DFT results

crystal, space group, system, functional, remark, result
Al2Sc, Fd-3m, "randomly distributed substitutional Al on Sc sites, 5.9 per 100 lattice sites, or 18% of the Sc sites, atoms at rest, averaged over directions", PBEsol + Kubo-Greenwood, not checked against measurements, residual resistivity 69.1 μΩ cm; residual resistivity per defect concentration 12 μΩ cm per % of sites
aluminum nitride, P63mc, "wurtzite structure, in tension along [10-10], other stresses relaxed", r2SCAN, -, distance between the Al-N neighbours that the load stretches most (at 0% tensile strain) 1.887 Å; distance between the Al-N neighbours that the load stretches most (at 1% tensile strain) 1.894 Å; distance between the Al-N neighbours that the load stretches most (at 2.5% tensile strain) 1.906 Å; distance between the Al-N neighbours that the load stretches most (at 5% tensile strain) 1.929 Å; distance between the Al-N neighbours that the load stretches most (at 7.5% tensile strain) 1.954 Å; distance between the Al-N neighbours that the load stretches most (at 10% tensile strain) 1.982 Å
RuAl(110) (clean surface), -, "surface Ru atom (bonded to 6 Al and 4 Ru, and to Mg of the adsorbate; level with the adsorbate-free surface's top heavy atom; one of 2 alike) beside reacted MgCp2 (split into C5H5Mg (on Al and Ru) and C5H5 (on Ru)), coverage 1.00 per nm²", r²SCAN on r²SCAN+rVV10 geometries, other products may be lower, "Bader charge of Ru (ground state) -1.94 e; Bader charge of Ru (with the core hole, counting its charge) -1.73 e"
β-Si3N4, P63/m, "C on Si's site next to Ge on Si's site, charge 0, Cs symmetry", HSE06 at r²SCAN's lattice, -, mean distance from C to 4 N neighbours (for the defect's C) 1.526 Å